{"compound": "VTi3", "space_group": "Cmcm, orthorhombic", "system": "(110) slab, 10.8 Å film", "method": "LDA", "remark": "doubtful: it includes the strain energy of another functional's geometry", "surface energy γ [J m⁻²]": 2.24}
{"compound": "Au2Sb", "space_group": "P6_3/mmc, hexagonal", "method": "WC", "computed energy band gap [eV]": 0.00}
{"compound": "Ir8SiO15", "space_group": "P1, triclinic", "system": "far pair", "method": "PBEsol", "shortest Si–Si distance [Å]": 3.020}
{"compound": "CuPt3Sc3Ge2", "space_group": "P-62m, hexagonal", "system": "(10-10) slab, 5.7 Å film", "method": "PET-MAD-S 1.6 (machine-learned potential)", "surface energy γ [J m⁻²]": 1.93}
{"compound": "RhHfGe", "space_group": "P-62m, hexagonal", "system": "(10-10) slab, 17.0 Å film", "method": "r2SCAN", "work function φ [eV]": 3.97}
{"compound": "Cd2La2AgKF12", "space_group": "P-6, hexagonal", "method": "PBEsol", "electron effective mass m* [mₑ]": 0.54}
{"compound": "CdI2-type vanadium(II) bromide", "system": "2D form, 2 layers", "method": "rVV10", "remark": "not the ground state", "ionization potential [eV]": 4.74}
{"compound": "InTl2RbBr4", "space_group": "P2/m, monoclinic", "system": "point defect Tl_Br^{0} (next to 1 In, 2 Rb and 3 Tl), 32-atom cell, from the pure elements", "method": "mBEEF", "remark": "doubtful: it includes the strain energy of another functional's geometry", "defect formation energy [eV]": 4.32}
{"compound": "VMo4Ir5", "space_group": "P4/mmm", "system": "(110) surface, 7.7 Å film", "method": "PBEsol", "work function φ [eV]": 4.80}
{"compound": "WMo2S3Se3", "space_group": "P3m1", "system": "neutral Mo vacancy (next to 3 S and 3 Se), 36-atom cell", "method": "r2SCAN+D3(BJ)", "mean outward displacement of first-shell atoms from the defect site [Å]": -0.014, "maximum host-atom displacement [Å]": 0.127}
{"compound": "CuPd4Sr2Si3", "space_group": "P-4m2, tetragonal", "method": "HISS", "average DOS within approximately ±0.4 eV of the Fermi level [states/eV per atom]": 0.405}
{"compound": "La2PtSe", "space_group": "P63/mmc", "method": "PET-OMAD-S (machine-learned potential)", "E_f [eV atom⁻¹]": -1.52}
{"compound": "MnTi2Zr", "space_group": "P4/mmm, tetragonal", "system": "(110) slab, 6.4 Å film", "method": "HSEsol", "computed energy band gap [eV]": 0.00}
{"compound": "VO2", "space_group": "Cmcm", "method": "PBEsol+SOC", "magnetic moment [Bohr magnetons per atom]": 0.33}
{"compound": "Sr2ZnO3", "space_group": "Pnma", "system": "P substituting for O (site 1 of 3), 1 in 24", "method": "SevenNet-l3i5 (machine-learned potential)", "substitution energy [eV]": 4.17}
{"compound": "Hf2La2O5Se2", "space_group": "I4/mmm, tetragonal", "system": "(101) slab, 8.0 Å film", "method": "HISS+SOC", "computed min. direct gap [eV]": 3.155}